Calculated properties

As2Se3 with an amorphous structure, reaction Se-Se + H2O → Se-OH + H-Se of one molecule with one Se-Se bond, at one 2.46 Å bond picked for a low transition state, with the attacked Se bonded to 1 As and 1 Se, and the leaving Se to 1 As and 1 Se at an angle of 80° to the bond by rev-vdW-DF2 on r2SCAN+rVV10 geometries (remark: not checked against measurements; a learned potential made the glass) -> initial-state energy (molecule next to the bond) referenced to the free gas and the bare glass -0.25 eV